Simulation summary

We ran DFT-r2SCAN on BaCaNi4Si2 in P-6m2 and found that its average Bader volume of Ba is 27.6 Å3, its average Bader volume of Ca is 14.4 Å3, its average Bader volume of Ni is 16.5 Å3 and its average Bader volume of Si is 18.9 Å3. We ran DFT-r2SCAN on BaRuN3 in No. 63 and found that its average Bader volume of Ba is 24.6 Å3, its average Bader volume of Ru is 16.4 Å3 and its average Bader volume of N is 13.0 Å3. We ran DFT-r2SCAN on Zr2CrZn in No. 123 and found that its average Bader volume of Zr is 16.9 Å3, its average Bader volume of Cr is 19.8 Å3 and its average Bader volume of Zn is 20.2 Å3. When Ca2ScMn6Si6 in No. 139 is calculated with DFT-r2SCAN, the average Bader volume of Ca is 13.0 Å3, the average Bader volume of Sc is 12.2 Å3, the average Bader volume of Mn is 14.1 Å3 and the average Bader volume of Si is 21.5 Å3. We ran DFT-r2SCAN on LaPt2GaAl in No. 129 and found that its average Bader volume of La is 21.1 Å3, its average Bader volume of Pt is 27.4 Å3, its average Bader volume of Ga is 13.9 Å3 and its average Bader volume of Al is 7.5 Å3. When Sb3Se4 in No. 12 is calculated with r2SCAN+rVV10, the average Bader volume of Sb is 24.1 Å3 and the average Bader volume of Se is 32.4 Å3. When BaBi2 in No. 11 is calculated with r2SCAN+rVV10, the average Bader volume of Ba is 29.2 Å3 and the average Bader volume of Bi is 41.5 Å3. We ran DFT-r2SCAN on CrPd9Cu2 in P4/mmm and found that its average Bader volume of Cr is 10.5 Å3, its average Bader volume of Pd is 15.5 Å3 and its average Bader volume of Cu is 11.2 Å3. When RhAl2 in No. 227 is calculated with DFT-r2SCAN, the average Bader volume of Rh is 29.8 Å3 and the average Bader volume of Al is 7.4 Å3. When CaNiRhSi2 in No. 119 is calculated with DFT-r2SCAN, the average Bader volume of Ca is 12.5 Å3, the average Bader volume of Ni is 14.3 Å3, the average Bader volume of Rh is 20.4 Å3 and the average Bader volume of Si is 16.0 Å3. When Sm2Mn3Cu9P7 in No. 174 is calculated with DFT-r2SCAN, the average Bader volume of Sm is 17.1 Å3, the average Bader volume of Mn is 11.2 Å3, the average Bader volume of Cu is 11.8 Å3 and the average Bader volume of P is 18.2 Å3. We ran r2SCAN+rVV10 on C15H11NO2 in No. 2 and found that its average Bader volume of C is 10.0 Å3, its average Bader volume of H is 6.5 Å3, its average Bader volume of O is 18.3 Å3 and its average Bader volume of N is 11.0 Å3. We ran DFT-r2SCAN on Co2MoSi in No. 123 and found that its average Bader volume of Co is 11.4 Å3, its average Bader volume of Mo is 13.9 Å3 and its average Bader volume of Si is 9.5 Å3. When MnPt8Zn2 in No. 12 is calculated with DFT-r2SCAN, the average Bader volume of Mn is 9.7 Å3, the average Bader volume of Pt is 16.7 Å3 and the average Bader volume of Zn is 10.0 Å3. We ran DFT-r2SCAN on Au4InSn12 in No. 204 and found that its average Bader volume of Au is 26.0 Å3, its average Bader volume of In is 29.4 Å3 and its average Bader volume of Sn is 26.3 Å3. We ran DFT-r2SCAN on ZrCuAl2 in No. 123 and found that its average Bader volume of Zr is 15.4 Å3, its average Bader volume of Cu is 17.6 Å3 and its average Bader volume of Al is 16.0 Å3. When La7Co4InGe12 in No. 83 is calculated with DFT-r2SCAN, the average Bader volume of La is 21.8 Å3, the average Bader volume of Co is 14.5 Å3, the average Bader volume of In is 29.2 Å3 and the average Bader volume of Ge is 22.0 Å3. When Ta14WFe in No. 65 is calculated with DFT-r2SCAN, the average Bader volume of Ta is 17.4 Å3, the average Bader volume of W is 20.1 Å3 and the average Bader volume of Fe is 15.3 Å3. We ran DFT-r2SCAN on LiAcSi in P63/mmc and found that its average Bader volume of Li is 3.8 Å3, its average Bader volume of Ac is 29.3 Å3 and its average Bader volume of Si is 44.1 Å3. We ran DFT-r2SCAN on VPd15Sn4 in P4/mmm and found that its average Bader volume of V is 10.3 Å3, its average Bader volume of Pd is 16.2 Å3 and its average Bader volume of Sn is 15.5 Å3. We ran DFT-r2SCAN on TaMoGa in No. 107 and found that its average Bader volume of Ta is 15.7 Å3, its average Bader volume of Mo is 17.6 Å3 and its average Bader volume of Ga is 15.2 Å3. We ran DFT-r2SCAN on Cs2TlScF6 in No. 225 and found that its average Bader volume of Cs is 36.1 Å3, its average Bader volume of Tl is 27.0 Å3, its average Bader volume of Sc is 8.0 Å3 and its average Bader volume of F is 16.4 Å3. When Ni6B2P in No. 71 is calculated with DFT-r2SCAN, the average Bader volume of Ni is 9.7 Å3, the average Bader volume of B is 6.7 Å3 and the average Bader volume of P is 12.2 Å3. When B8 BeSe is calculated with DFT-r2SCAN, the average Bader volume of Be is 2.5 Å3 and the average Bader volume of Se is 27.2 Å3. When Zn4B6O12Se in I-43m is calculated with DFT-r2SCAN, the average Bader volume of Zn is 10.6 Å3, the average Bader volume of B is 1.2 Å3, the average Bader volume of O is 12.3 Å3 and the average Bader volume of Se is 29.5 Å3. When PbBi6O12 in R-3 is calculated with DFT-r2SCAN, the average Bader volume of Pb is 14.1 Å3, the average Bader volume of Bi is 17.7 Å3 and the average Bader volume of O is 14.4 Å3. When Sr2Ir3PtGe4 in No. 115 is calculated with DFT-r2SCAN, the average Bader volume of Sr is 16.9 Å3, the average Bader volume of Ir is 23.6 Å3, the average Bader volume of Pt is 22.1 Å3 and the average Bader volume of Ge is 15.6 Å3. When Cu6OF11 in No. 1 is calculated with DFT-r2SCAN, the average Bader volume of Cu is 8.9 Å3, the average Bader volume of O is 12.8 Å3 and the average Bader volume of F is 12.3 Å3. We ran r2SCAN+U on Mg2WMoO6 in No. 1 and found that its average Bader volume of Mg is 4.7 Å3, its average Bader volume of W is 9.7 Å3, its average Bader volume of Mo is 12.4 Å3 and its average Bader volume of O is 13.1 Å3. When CH4FMgNa3O7P2 in P21/m is calculated with r2SCAN+rVV10, the average Bader volume of Na is 8.7 Å3, the average Bader volume of Mg is 4.5 Å3, the average Bader volume of H is 3.9 Å3, the average Bader volume of C is 12.3 Å3, the average Bader volume of P is 3.3 Å3 and the average Bader volume of O is 16.9 Å3. We ran DFT-r2SCAN on Ba6Zn6HfS14 in No. 140 and found that its average Bader volume of Ba is 27.0 Å3, its average Bader volume of Zn is 12.4 Å3, its average Bader volume of Hf is 12.1 Å3 and its average Bader volume of S is 29.6 Å3. When CaCu2In in No. 51 is calculated with DFT-r2SCAN, the average Bader volume of Ca is 14.1 Å3, the average Bader volume of Cu is 16.1 Å3 and the average Bader volume of In is 30.2 Å3.